We ran GFN1-xTB (tight binding) on Al2Ga4NAs5 (P3m1) and found that its shear modulus (Hill average) is 25.00 GPa, its Young's modulus (Hill average) is 66.42 GPa, its elastic constant C11 is 99.87 GPa, its elastic constant C12 is 57.17 GPa, its elastic constant C13 is 35.30 GPa and its elastic constant C33 is 125.8 GPa.
We ran PET-OMAD-S (machine-learned potential) on Pb6CdZnSe8 (P2/m) (+1.5% biaxial strain in the (001) plane) and found that its volume is 27 Å³ per atom.
When GeSiP2 (Cm) is calculated with PET-OMat-S (machine-learned potential), the volume is 17 Å³ per atom.
We ran PET-OMAD-S (machine-learned potential) on CuAgCl2 (P3m1) (pressure: 2 GPa) and found that its volume is 20 Å³ per atom.
We ran LDA on Pd2Si (P63/mmc) and found that its density of states within about 0.2 eV of the Fermi level is 0.443 states/eV per atom.
We ran GGA-PBE on ZnFeMn2C (P4/mmm) and found that its volume is 11 Å³ per atom.
We ran PET-OMat-S (machine-learned potential) on C15 HfCo2 (Fd-3m) (+2% uniaxial strain along [001]) and found that its energy relative to the unstrained cell is 2.607 meV/atom and its uniaxial stress, positive in tension is 3.080 GPa.
When CaBaSi4 (P2/m) is calculated with PET-OMAD-S (machine-learned potential) (remark: without LO-TO splitting), the top optical phonon is 433 cm⁻¹.
We ran GGA-PBEsol on Mg4Pb4S7Se (Cm) (under biaxial strain of +1% in the (100) plane) and found that its hole mass (harmonic mean over directions) is 0.394 m_e, its energy relative to the unstrained cell is 0.655 meV/atom and its mean in-plane stress, positive in tension is 0.418 GPa.
When Sn3Pb2MgS6 (P4/mmm) is calculated with PET-MAD-S 1.6 (machine-learned potential), the energy of formation is -0.7 eV per atom.
We ran GGA-PBEsol on Hf2ScLiO6 (Pmm2) and found that its density is 6.198 g/cm³, its mean distance to the nearest neighbour is 1.996 Å, its lattice constant a is 3.502 Å, its lattice constant b is 7.865 Å, its lattice constant c is 4.911 Å and its mean distance from the Sc site to its 8 nearest neighbours is 2.308 Å.
We ran rev-vdW-DF2 on CdSnTe2 (P4/nmm) (pressure: 4 GPa) and found that its density is 7.216 g/cm³, its mean distance to the nearest neighbour is 2.986 Å and its mean distance from the Cd site to its 3 nearest neighbours is 2.996 Å.